Calculated properties

SrMg₈Ag₄ in I4/mmm, No. 139 was studied in r²SCAN, where its ρλ along the worst axis equals 14.0 ×10⁻¹⁶ Ω m².